First-principles data

## clean amorphous Al2O3, surface Al atom (bonded to 3 O, and to C of the adsorbate; 0.1 Å below the adsorbate-free surface's top heavy atom) beside reacted ZnEt2 (split into C2H5Zn (on O) and C2H5 (on Al)), 0.90 nm⁻² coverage
r²SCAN ΔSCF on r²SCAN+rVV10 geometries results
remark: its lab check passed, but had no case like this; one small patch, and a learned potential made the glass; other products may be lower
core-level Al 2p3/2 binding-energy shift (relative to the substrate's own line): -0.93 eV
initial-state part of the Al 2p3/2 shift (relative to the substrate's own line): -0.97 eV
final-state (screening) part of the Al 2p3/2 shift (relative to the substrate's own line): 0.04 eV

## the reaction O2* → 2 O* on Ru(0001) precovered with 5.9 Cl per nm², 1.02 nm² cell
r²SCAN+rVV10//rev-vdW-DF2 results
remark: not checked against measurements
reaction energy (each species adsorbed separately): -3.58 eV

## palladium monosilicide (Pnma), isolated [100] nanowire with a diameter of 0.73 nm, made, wire stoichiometry Pd8Si8, 16 atoms in the 1D unit cell
r2SCAN results
share of the bulk's bonds lost in the ideal cut (bonds of up to 2.93 Å): 31 %
share of undercoordinated atoms in the ideal cut: 88 %

## the reaction SiH2Cl2* → SiHCl2* + H* on Si-terminated C54-TiSi2(111) precovered with 4.4 CH3CH(CH3)O per nm², 1.36 nm² cell
RPBE//rev-vdW-DF2 results
remark: the surface itself rearranges; the layer rearranges into a higher form than its reference, and a lower one may exist; an adsorbed state may be short-lived; the layer has a lower arrangement that the search missed; counts from the reactant's rearranged layer; the top may be too high, as its layer is in a higher form than the reactant's; the search may have missed a lower arrangement of the layer; getting through the layer probably has a higher barrier
reverse activation barrier from the separately adsorbed products: 0.61 eV

## a-In-Ga-O (cation ratio In:Ga = 1:2), O atom (bonded to 1 In and 2 Ga; 3.94 Å from the defect) at an O vacancy holding one H (charge +1; as H on metal; the missing O was bonded to 3 Ga; nearest metals Ga at 1.9 Å, Ga at 1.9 Å, Ga at 2.6 Å, In at 3.2 Å and Ga at 3.3 Å)
r2SCAN results
remark: not checked against measurements; a learned potential made the glass; without the cell's charged background, about 0.2 eV higher per unit of positive charge; with the core hole its sign may differ
initial-state O 1s binding-energy shift (relative to its element's mean in the defect-free film): -0.24 eV
initial-state O 1s binding-energy shift (relative to the same atom without the defect): -0.02 eV

## shorted FeCAP made of (001)-oriented Pca21 Hf0.5Zr0.5O2 and (111)-oriented, titanium-terminated TiN electrodes, 8 cation planes thick, ordered alloy, rock-salt TiN strained to fit the film, abrupt single-domain model, polarization counted from cubic fluorite, with Nb in place of all the outermost cations and 1/2 O added for each outermost cation at its top interface
spin-polarized r²SCAN+rVV10 on geometries relaxed without spin results
remark: not checked against measurements
energy difference between the polarities (polarized up minus down): -0.44 J/m²

## amorphous HfO2 slab bearing 6.7 OH per square nanometer of surface, band of the O-H stretch of weakly hydrogen-bonded OH bonded to two Hf (the lower in wavenumber of 2 such; one mode per cell) at the reacting site before the step O-HfCl3* + H2O → O-HfCl2(OH)* + HCl (earlier: HfCl4 binds at O-H and loses Cl as HCl), simulation cell of 1.2 nm²
rev-vdW-DF2 results
remark: one small patch, and a learned potential made the glass
mean length of the stretching bonds: 0.979 Å

## InAlP2 (P-4m2) with O on 1.56% of the P sites (3.4×10²⁰ cm⁻³), ordered alloy, periodic array of neutral dopants, at the undoped r2SCAN lattice, no spin-orbit coupling
LAK on r²SCAN geometries results
remark: not checked against measurements
share of the conduction band edge on O: 0.3 %
spin splitting of the conduction band edge (minority minus majority): 0.004 eV

## the aqueous oxidation of the Ge-Ge bond of Ge(GeH3)(OH)F-GeH3 (a cluster model of germanium) by H2O2, 3 further explicit waters, etchant at 1 mol/L, multistep oxidation
LC-ωPBE-D3(BJ)/SMD//B3LYP-D4 results
remark: this method missed its lab check; the change with temperature is unreliable; ωB97M-V's barriers for Ge and SiGe are far above those from measured etch rates
log10 of the Eyring rate per bond in s⁻¹ (80 °C, 1 mol/L of etchant): -9.5

## niobium arsenide (I4_1md), free-standing (001) nanofilm (thickness 2.95 nm), thickness: 20 atomic layers, termination: asymmetric (Nb on top), top-side adsorbate: ordered H at 8.3 atoms/nm², temperature: 300 K, transport axis: in-plane <100> with the lower conductance
PBEsol + non-self-consistent spin-orbit coupling on rescaled r²SCAN geometries results
remark: not checked against measurements; functionals differ widely on its moments
ballistic conductance per width (Fermi level shifted by -0.2 eV): 11.3 G₀/nm
ballistic conductance per width (Fermi level shifted by -0.1 eV): 10.2 G₀/nm
ballistic conductance per width (Fermi level shifted by +0.1 eV): 4.79 G₀/nm
ballistic conductance per width (Fermi level shifted by +0.2 eV): 4.59 G₀/nm

## N on the Si site near the interface of SiO2 on Si(001), 2.9 Å into Si from interface 2, 4-fold Si-coordinated site
HISS results
remark: one site in one model; the same calculation in HSE06 missed its lab check
transition level above valence band of Si (+1/0): 0.23 eV
transition level above valence band of Si (0/-1): 1.19 eV

## V_S near the a-HfO2/1L-MoS2 interface, 1.5 Å into the monolayer MoS2 from interface 2, total charge 0, reaction: the S vacancy + H2 → 2 H on its cations
HSE06+D3(BJ) results
remark: one path at one site in one model; a lower spin state wasn't relaxed; not checked against measurements
forward barrier: 0.58 eV
reverse barrier: 1.07 eV